DFT results

Q: What does r²SCAN give for Al4Co2CuRu in I4/mmm, No. 139 (+0.75% isotropic strain within the (001) plane)?
A: The volume is 12.2 Å³ per atom.

Q: What does PET-OMat-S (machine-learned potential) give for AlGa4InN6 in Cmmm, No. 65 (uniaxial strain ε = -1.6% along [001])?
A: The lowest optical phonon at the zone centre (negative if imaginary) is -78.70 cm⁻¹.

Q: What does r²SCAN give for Ir3Pb7 in Im-3m, No. 229?
A: The density is 14.02 g/cm³, the mean distance to the nearest neighbour is 2.887 Å, the lattice constant a is 9.866 Å and the mean distance from the Pb site to its first shell of neighbours is 3.000 Å.

Q: What does PBEsol give for In3Ga5As7Sb in Pm (on the lattice of In3Ga5P7Sb) (remark: doubtful)?
A: The extinction coefficient at 589 nm is 0.912.